Crystal & Space group & Method & Formation enthalpy [eV/atom] \\
\hline
tetragonal CuFe3Pd4 & P4/mmm & DFT (r2SCAN) & -0.12 \\